Calculated properties

crystal; case; theory; remark; quadrupole coupling C_Q of ⁶⁷Zn [MHz]; field-gradient asymmetry η
amorphous InGaZnO4 of low density (5.53 g/cm³); "Zn atom (bonded to 4 O; to 5 O without the defect; 3.58 Å from the defect) at interstitial H (charge -1; as a hydroxyl; nearest metals Ga at 2.3 Å, Zn at 2.4 Å, Zn at 2.7 Å, Ga at 2.8 Å and In at 2.9 Å)"; r2SCAN; "such values missed their lab check; a learned potential made the glass; metals trap two of the electrons, and in HSE06 such forms are almost never as stable as charge +1"; -18.7; 0.18